compound  space group  method  remark  enthalpy of mixing ΔH$_{mix}$ from the R3m end members GeSe and GeS [meV atom⁻¹]
Ge$_4$SeS$_3$  R3m  PET-OMAD-S (machine-learned potential)  doubtful: it includes the strain energy of another functional's geometry  5.612